NH₂/NH-terminated amorphous Si₃N₄ (4.3 NH₂/nm², 4.3 NH/nm²), reaction N-H* + Ru(tmm)(CO)3 → N-Ru(CO)3(tmm·H)* (Ru(tmm)(CO)3 = tricarbonyl(trimethylenemethane)ruthenium) at a full inhibitor layer of HCOOH (bound by HCOOH + NH2* → CHO2* + NH3; 4.3 per nm²), less one molecule per cell,, 1.16 nm² periodic slab, gas held at 10 Pa by transition-state theory on HSE06-D3(BJ)//r2SCAN+rVV10 (remark: not checked against measurements; from a constrained structure, not a true saddle; its edge-sharing tetrahedra may be unusually reactive; one patch of a glass that a learned potential made; the slab has a lower form; the true top may be higher; with estimated vibrations) -> log10 of the rate constant of the reaction from the adsorbed state in s⁻¹ (250 °C) -0.4
clean W(110) surface, reaction Ru(tmm)(CO)3 → C7H5O3Ru* + H* (by C-H scission; Ru(tmm)(CO)3 = tricarbonyl(trimethylenemethane)ruthenium) at a full inhibitor layer of acetylacetone (enol) (bound by Hacac → C5H7O2* + ½ H2; 2.7 per nm²), 1.48 nm² periodic slab, gas held at 10 Pa by transition-state theory on optB88-vdW//r2SCAN+rVV10 (remark: not checked against measurements; from a constrained structure, not a true saddle; the top may be a constrained point on the way into the layer; with estimated vibrations) -> log10 of the rate constant of the reaction from the adsorbed state in s⁻¹ (250 °C) -15.2
amorphous HfO2 with 6.7 OH per nm², reaction O-H* + Ru(tmm)(CO)3 → O-Ru(CO)3(tmm·H)* (Ru(tmm)(CO)3 = tricarbonyl(trimethylenemethane)ruthenium) at a full inhibitor layer of (dimethylamino)trimethylsilane (bound by SiMe3(NMe2) + H* → SiC3H9* + C2H7N; 2.5 per nm²), less one molecule per cell,, 1.19 nm² cell, gas at 10 Pa by transition-state theory on HSE06-D3(BJ)//r2SCAN+rVV10 (remark: not checked against measurements; one patch of a glass that a learned potential made; with estimated vibrations) -> log10 of the rate constant of the reaction from the adsorbed state in s⁻¹ (250 °C) -7.8
amorphous SiO₂ surface bearing 4.1 OH groups per nm², reaction O-H* + Mo(cht)(CO)3 → O-Mo(CO)3(cht·H)* (Mo(cht)(CO)3 = tricarbonyl(cycloheptatriene)molybdenum) at a full inhibitor layer of butylphosphonic acid (bound by BuPO3H2 + OH* → PC4H10O3* + H2O; 3.4 per nm²), less one molecule per cell,, 1.45 nm² periodic slab, gas held at 10 Pa by transition-state theory on ωB97M-V//r2SCAN+rVV10 (remark: not checked against measurements; one patch of a glass that a learned potential made; the slab has a lower form; with estimated vibrations) -> log10 of the rate constant of the reaction from the adsorbed state in s⁻¹ (250 °C) 0.2